crystal	symmetry	system	functional	remark	result
BaCo2O3	P2/m	-	DFT-r2SCAN	-	density of states within about 0.4 eV of the Fermi energy 0.397 states/eV per atom; electron spin polarization in an energy window around EF -52.86 %; highest spin magnetic moment among all atomic sites 0.965 Bohr magnetons
Al2CuGaHf3Rh2(010) surface	No. 38	thickness t = 18.5 Å	DFT-PBEsol	-	electron work function 4.2 eV
Ge3MoSi3W2	No. 8	neutral germanium-site vacancy (V_{Ge}) (next to 2 Ge, 2 Mo, 3 Si and 3 W), 27-atom cell, chemical potentials of the pure elements	PET-OMAD-S (machine-learned potential)	-	E_form 1.6 eV
kesterite-type CZGS	-	rhodium-on-copper substitution (Rh_{Cu}) (site 1 of 2), 1/10 substitution	DFT (LDA)	-	calculated occupied-unoccupied gap 0.000 eV
Co3Pd2	No. 187	-	DFT (LDA)	doubtful: it includes the strain energy of another functional's geometry	formation energy per atom 0.1 eV atom⁻¹
La3Ni4Si2	C2/m	(010) surface, 6.0 Å film	DFT-HSE06	-	electron work function 3.2 eV
Al5CoHf	No. 123	neutral aluminum-on-hafnium antisite (Al_{Hf}), 28 atoms/cell	DFT-PBEsol	-	density of states within about 0.4 eV of the Fermi energy 0.372 states/eV per atom
InPd3	No. 221	scandium-on-palladium substitution (Sc_{Pd}), 1/24 substitution	DFT-r2SCAN	-	density of states within about 0.4 eV of the Fermi energy 0.487 states/eV per atom
ScAlO3 perovskite	Pnma	Fe substituting for Al, 1 in 8	DFT-HSE06	-	calculated largest energy gap near the Fermi level 3.927 eV; calculated occupied-unoccupied gap 3.927 eV; total spin magnetic moment of the cell 5 Bohr magnetons; highest spin magnetic moment among all atomic sites 4.132 Bohr magnetons
CsF3In	No. 148	-	DFT-PBEsol	-	formation energy per atom -2.5 eV atom⁻¹
In4NP2As	Cm	(010) surface, 6.0 Å film	DFT-PBEsol	-	IP 5.1 eV
O8SiTi3	No. 8	neutral titanium-site vacancy (V_{Ti}) (4-fold site), 36-atom cell, chemical potentials of the pure elements	DFT-r2SCAN	-	E_form 15.5 eV
Zr2ZnSi	Amm2	-	DFT-PBEsol	-	incompressibility 135 GPa
Fe5Pd7(100) surface	No. 12	thickness t = 6.6 Å	DFT-r2SCAN	-	specific surface energy 2.2 J m⁻²
rock-salt tin monoselenide	No. 225	molybdenum-on-tin substitution (Mo_{Sn}), 1/16 substitution	SevenNet-0 (machine-learned potential)	-	substitution energy 0.9 eV
Al4Co2CuRu(100) surface	No. 139	thickness t = 9.8 Å	DFT-r2SCAN	-	electron work function 5.0 eV
Cu2GeTe4Tl2	No. 42	neutral thallium-on-tellurium antisite (Tl_{Te}) (site 2 of 2), 36 atoms/cell	DFT-PBEsol	-	calculated occupied-unoccupied gap 0.000 eV
Pd2TaZn(110) surface	No. 123	thickness t = 4.0 Å	DFT-r2SCAN	-	density of states within about 0.2 eV of the Fermi energy 0.750 states/eV per atom
MgHf2S4	C2/m	(001) surface, 11.0 Å film	PET-OMat-S (machine-learned potential)	-	specific surface energy 1.6 J m⁻²
In2Na2S6Si	No. 9	iodine-on-sulfur substitution (I_{S}) (site 1 of 6), 1/24 substitution	DFT-PBEsol	doubtful: the moment doesn't fit the electron count, so bands are partly filled on this k-mesh	total spin magnetic moment of the cell 0.889 Bohr magnetons; highest spin magnetic moment among all atomic sites 0.200 Bohr magnetons
fergusonite lanthanum niobate	-	phosphorus-on-oxygen substitution (P_{O}) (site 2 of 2), 1/16 substitution	DFT-r2SCAN	-	total spin magnetic moment of the cell 1 Bohr magnetons; highest spin magnetic moment among all atomic sites 0.304 Bohr magnetons
potassium hexafluoromanganate (K2MnF6)	No. 225	-	r2SCAN+rVV10	-	highest spin magnetic moment among all atomic sites 2.567 Bohr magnetons
Ni6W7(10-11) surface	No. 166	thickness t = 12.2 Å	DFT-PBEsol	-	electron work function 4.7 eV
LiYB4H16	P-42m	neutral H vacancy (site 2 of 3), 44-atom cell	RS-DDH	-	calculated occupied-unoccupied gap 3.931 eV; total spin magnetic moment of the cell 1 Bohr magnetons; highest spin magnetic moment among all atomic sites 0.306 Bohr magnetons